Simulation summary

The (110) surface of K2NaCrH6 [Fm-3m] (11.4 Å film) was studied in AM05, where its max. atomic spin moment m$_{s}$ equals 2.673 μ_B.
the IrRhZnSn(110) surface [F$\bar{4}$3m] (d$_{slab}$ = 11.0 Å) was studied in GGA-PBEsol, where its DOS near E$_{F}$ (about ±0.2 eV) equals 0.467 states/eV per atom.
Hf4CrN3 [P63/mmc] was studied in GGA-PBEsol, where its enthalpy of formation equals -1.29 eV atom⁻¹.
Within GGA-PBEsol, the neutral V$_\text{O}$ defect (site 1 of 3) in KH$_{3}$Cu$_{2}$P$_{2}$O$_{8}$F$_{2}$ [C2/m] (36-atom supercell) is found to have a total magnetic moment per cell of 2 μ_B and a max. atomic spin moment m$_{s}$ of 0.657 μ_B.
A neutral H interstitial in HfSeTe [C2/m] (36-atom cell) was studied in SCAN+rVV10, where its DOS near E$_{F}$ (about ±0.4 eV) equals 0.199 states/eV per atom.
The (010) surface of calcium metavanadate (CaV$_{2}$O$_{6}$) [C2/c] (d$_{slab}$ = 9.8 Å) was studied in r²SCAN, where its calculated E$_{gap}$ equals 3.47 eV.
Within GGA-PBEsol, Ti$_{2}$VGe$_{6}$ [C222] is found to have an enthalpy of formation of -0.44 eV atom⁻¹.
The (11-20) surface of Zn2STe [R3m] (8.1 Å film) was studied in r²SCAN, where its valence band maximum below the vacuum level equals 5.74 eV.
Within GGA-PBEsol, W$_{2}$OsTe$_{4}$ [P$\bar{1}$] is found to have an enthalpy of formation of -0.10 eV atom⁻¹.
the CuSnBiTe$_{3}$(010) surface [P2$_{1}$/m] (d$_{slab}$ = 4.2 Å) was studied in sX-LDA (remark: doubtful: this k-mesh is coarse for a metal), where its electron affinity χ equals 4.05 eV.
the Mg$_{2}$Pb$_{3}$S$_{3}$Se$_{2}$(11$\bar{2}$0) surface [R$\bar{3}$m] (d$_{slab}$ = 8.0 Å) was studied in AM05 (remark: doubtful: it includes the strain energy of another functional's geometry), where its surface formation energy equals 0.43 J/m².
The Sn$_\text{Cd}$ defect in stannite Cu$_{2}$CdGeTe$_{4}$ (1/5 substitution) was studied in PET-OMat-S (machine-learned potential), where its energy of substitution equals 0.96 eV.
Within MACE-MPA-0 (machine-learned potential), Zn$_{5}$HgSe$_{4}$Te$_{2}$ [P31m] is found to have a highest zone-center phonon frequency of the computed cell of 198.8 cm^-1 and a ΔE$_{mix}$ vs. P31m Hg$_{3}$Se$_{2}$Te and P31m Zn$_{3}$Se$_{2}$Te of 3.744 meV per atom.
A neutral O vacancy (site 1 of 4) in HCuTlSO5 [P21/m] (36-atom cell) was studied in GW (G0W0 from r2SCAN) (remark: doubtful: the run may have ended in a false, metastable or unconverged electronic or spin state), where its calculated widest gap in the density of states around E$_{F}$ equals 2.483 eV and its calculated occupied-unoccupied gap equals 2.483 eV.
Within DFT-LDA, a neutral Te vacancy in Hg2STe [I-42d] (32-atom cell, from the pure elements) (remark: doubtful: it includes the strain energy of another functional's geometry) is found to have a ΔE$_{f}$ of 1.72 eV.
Within GGA-PBEsol, Fr2Tl3I5 [C2/m] is found to have an enthalpy of formation of -1.08 eV atom⁻¹.
A neutral La vacancy in La2Ag3GaAl4 [P-4m2] (30-atom cell) was studied in r2SCAN+SOC, where its DOS near E$_{F}$ (about ±0.4 eV) equals 0.456 states/eV per atom.
The neutral In$_\text{i}$ defect in Hf$_{4}$InTe$_{8}$ [R$\bar{3}$m] (relative to the pure elements, supercell of 26 atoms) was studied in MS1 (remark: doubtful: it includes the strain energy of another functional's geometry), where its ΔE$_{f}$ equals 0.52 eV.
The neutral Ca$_\text{i}$ defect in Ba$_{2}$CaAu [P4/mmm] (32-atom supercell) was studied in HISS, where its DOS near E$_{F}$ (about ±0.4 eV) equals 0.831 states/eV per atom.
Within HSE, the Pb$_{2}$Sn$_{4}$S$_{3}$Se$_{3}$(10$\bar{1}$0) surface [P$\bar{3}$m1] (d$_{slab}$ = 3.6 Å) (remark: doubtful: it includes the strain energy of another functional's geometry) is found to have a surface formation energy of 0.31 J/m².
A sheet of Zr2TiSe6 [P-31m] (1 layer) was studied in vdW-DF3-opt2, where its electron affinity χ equals 5.46 eV.
Within PET-OMat-S (machine-learned potential), the neutral V$_\text{P}$ defect (next to 2 Ga and 2 In) in InGa$_{3}$P$_{2}$As$_{2}$ [Pmm2] (relative to the pure elements, supercell of 32 atoms) is found to have a ΔE$_{f}$ of 2.39 eV.
ZrAl$_{8}$B$_{18}$ [R$\bar{3}$m] (far configuration) was studied in HSE12+SOC (remark: doubtful: it includes the strain energy of another functional's geometry), where its binding energy E$_{b}$ of the defect pair (negative for attraction) equals -0.072 eV.
The neutral V$_\text{Br}$ defect (5-fold site) in Cs$_{5}$Br$_{3}$I$_{2}$ [C2/m] (30-atom supercell) was studied in r²SCAN, where its average nearest-neighbor outward relaxation at the defect site equals -0.051 Å and its maximum atomic displacement in the host lattice equals 0.100 Å.
Within r2SCAN+D4, the (001) surface of Fr5HF4 [I4/m] (12.3 Å film) is found to have a surface formation energy of 0.17 J/m².
The (100) surface of TlFeSe2 [C2/m] (5.1 Å film) was studied in HSE, where its magnetic moment equals 0.75 μ_B/atom.
KFe2Se3 [Cmcm] was studied in GGA-PBEsol, where its enthalpy of formation equals -0.52 eV atom⁻¹.
Within HSE, the (001) surface of ZrTiN [C2/m] (19.7 Å film) is found to have a workfunction of 3.77 eV.
the Lu$_{2}$Ni$_{2}$In(100) surface [P4/mbm] (d$_{slab}$ = 3.6 Å) was studied in HSE, where its calculated E$_{gap}$ equals 0.00 eV.
Within HSE, the Al$_{2}$SbBi(110) surface [I$\bar{4}$2d] (d$_{slab}$ = 4.4 Å) is found to have a calculated E$_{gap}$ of 1.82 eV.
Within HSE, the La$_{4}$Ag$_{3}$Cu(110) surface [P4/mmm] (d$_{slab}$ = 13.1 Å) is found to have a workfunction of 2.85 eV.
the BaIr$_{2}$(001) surface [P4$_{3}$32] (d$_{slab}$ = 6.7 Å) was studied in TASK, where its DOS near E$_{F}$ (about ±0.2 eV) equals 0.484 states/eV per atom.